r2SCAN predicts that the 11 non-hydroxyl O atoms (those within 4 Å of the defect) at interstitial H (charge +1; as a hydroxyl; nearest metals Zn at 2.4 Å, Zn at 2.5 Å, Zn at 2.6 Å, In at 2.7 Å and Zn at 2.9 Å) in am-InGaZnO4 (remark: not checked against measurements; a learned potential made the glass; includes a lasting rearrangement of the glass; without the cell's charged background, about 0.2 eV higher per unit of positive charge) has a mean O 1s binding energy shift in the initial-state approximation, relative to the same atoms without the defect of -0.04 eV.